Simulation summary

β-Si3N4(0001) with 6.0 NH2/nm² and 6.0 NH/nm², band of the N-Si stretch of SiH3 bonded to N (mixed with the Si-N stretch of NH bonded to two Si; one mode per cell) at the reacting site after the step N-H* + SiH3(NiPr2) → N-SiH3* + HNiPr2, cell area 1.5 nm² by r²SCAN+rVV10 (remark: not checked against measurements; the product may have lower forms) => out-of-plane IR intensity per cell 100 km/mol
bare Ru(0001), tetrakis(ethylmethylamido)hafnium adsorbed on a full inhibitor layer of acetic acid (bound by AcOH → C2H3O2* + ½ H2; 7.6 per nm²), less one molecule per cell,, 1.57 nm² cell, gas at 10 Pa by transition-state theory on r²SCAN+rVV10 (remark: not checked against measurements; with estimated vibrations) => log10 θ_mol,eq (fractional, non-reactive) at 250 °C -10.3
bare Mo(110), ordered monolayer of the carboxylic acid C9H18O2 (R-COOH → RCOO* + ½ H2, R = octyl) by BEEF-vdW on rev-vdW-DF2 geometries (remark: this kind of calculation missed its lab check; at one density or more, a carboxylate has bent over, and binds through its carbon too) => surface density that minimises the energy per adsorbed molecule (3.58, 4.09 and 4.77 compared) 3.58 molecules/nm²
V_Al–O_N defect pair at the 180° domain wall on the (11-20) plane of wurtzite AlN, inversion domain boundary of armchair type, boundary area per complex 107 Å², charge state -2, constituents at (0.333, 0.667, 0) and (0.333, 0.667, -0.5) in the nonpolar reference structure by PBEsol on r²SCAN+rVV10 geometries (remark: not checked against measurements; the defect partly reverses its neighbours; uncorrected for its images' field, which can attract the wall) => defect–domain-wall binding energy (positive = attractive) 0.270 eV, absolute domain-to-domain energy difference of the defect 0.826 eV
the gas-phase abstraction Ir(MeCp)(chd) + OH → Ir(cyclo[C(CH2)CHCHCHCH])(chd) + H2O, chd: 1,3-cyclohexadiene by ωB97X-D3(BJ) => entropy change from separated reactants to the transition state on the doublet potential energy surface at 298 K and 1 bar -128.0 J/(mol K), zero-point energy correction to the activation enthalpy from separated reactants (doublet pathway) -3.0 kJ/mol
AlBr3 adsorbate on Al3Ti(110), Al-terminated by RPBE//rev-vdW-DF2 (remark: the same calculation in rev-vdW-DF2 missed its lab check on binding energies) => Gibbs free energy change on adsorption (harmonic) at 200 °C and 10 Pa 0.02 eV, Gibbs free energy change on adsorption (harmonic) at 300 °C and 10 Pa 0.28 eV, Gibbs free energy change on adsorption (harmonic) at 400 °C and 10 Pa 0.53 eV
fourth transition state in the aqueous cleavage of the Ti-O bond of TiF3-OTi(OH)3 (a cluster model of TiO2) by HF2⁻, 3 further explicit waters, etchant at 1 mol/L, a path on which the metal first binds the new group; at this point: Ti-O breaks by ωB97M-V/SMD//B3LYP-D4 => Ti-O Wiberg bond order (bond to the leaving group) 0.03, intrinsic atomic orbital (IAO) charge on the Ti center 1.71 e, intrinsic atomic orbital (IAO) charge of the departing oxygen -0.76 e
amorphous InGaZnO4, O atom (bonded to 2 In and 1 Zn; 2.64 Å from the defect) at interstitial H (charge +1; as a hydroxyl; nearest metals Zn at 2.2 Å, Ga at 2.4 Å, In at 2.7 Å, Ga at 2.8 Å and In at 2.9 Å) by DFT (r2SCAN) (remark: such values missed their lab check; a learned potential made the glass) => ¹⁷O quadrupole coupling constant (C_Q) 4.17 MHz, asymmetry η_Q of the quadrupole coupling tensor 0.67
solute C at the coherent Rh(111)/Ru(0001) heterointerface, one solute per 0.75 nm² of interface, lattice-matched at 1:1 surface cells with a 0° twist, mismatch strain of -0.6% and -0.6% taken up by Ru by DFT-PBEsol (remark: not checked against measurements; an idealized interface, with no sites tried inside the Ru) => segregation energy at the most stable site, relative to an interstitial site in bulk Rh (negative = favorable segregation) -0.07 eV
Ruddlesden-Popper form of Ca3Ti2O7, (001) film at +2% biaxial strain, space group Cmc21 by HSE06 on r²SCAN+rVV10 geometries (remark: not checked against measurements) => calculated band gap 4.15 eV
Co in P63/mmc, open step along [1-100] on the (0001) surface, unreconstructed, one layer high, from the vicinal (11-24) surface with terraces 2.5 Å wide, mean of two alternating steps by r²SCAN+rVV10 on rescaled PBEsol geometries (remark: such dipoles came out smaller than the few measured ones) => electric dipole moment of one repeat length of step (positive for work function change ΔΦ < 0) 0.251 D
reaction chd* → cyclo[CH2CHCHCHCHCH]* + H* on Si-terminated Mo3Si(110), chd: 1,3-cyclohexadiene by optB88-vdW//rev-vdW-DF2 (remark: not checked against measurements) => reaction energy for separately adsorbed reactants and products 0.27 eV